monoclinic SrCo₂(HAsO₄)(AsO₄)(OH)·H₂O [P2₁/c]
functional: r²SCAN+U
formation energy: -1.62 eV per atom

monoclinic Sn₂CdCl₆ [C2/m]
functional: r²SCAN+rVV10
hole mass (along b): 1.9 m_e
hole mass (at 18° from [10−1]): 2.0 m_e
hole mass (at 3° from [101]): 6.1 m_e